HSE06 predicts that SrCdO2 in Pnma has a calculated band gap of 2.03 eV.

HSE03 predicts that LaIr2B2N in I4/mmm (+1.6% [001] uniaxial strain, lateral dimensions fixed) (remark: without LO-TO splitting) has a highest zone-center phonon frequency of 1037 cm-1.

vdW-DF3-opt1 gives CsNaS in P-6m2 a bulk modulus of 22 GPa.

HSE06 predicts that ScPd4InGa2 in P4/mmm has a volume of 16.1 Å³/atom.

PBEsol gives GeSiCSn in P3m1 a volume of 18.3 Å³/atom.

GW (G0W0 from HSE06) predicts that LiGaSeS in I2_12_12_1 (-0.75% (001) biaxial strain) has a calculated smallest direct gap of 4.500 eV.

PET-OMat-S (machine-learned potential) predicts that FeGeF6 in R-3 has a bulk modulus of 23 GPa.

PET-OMat-S (machine-learned potential) gives Ba4N2Se in Cmcm (remark: without LO-TO splitting) a highest zone-center phonon frequency of 413 cm-1.